DFT results

crystal & symmetry & functional & remark & result \\
\hline
AuFeSr₂P₂ & P6̄m2, #187 & DFT-HSE06 & not the ground state & total magnetic moment per atom 0.6 μ_B/atom \\
LaMn2GeSi & I4mm & vdW-DF & - & ΔEf -0.4 eV/atom \\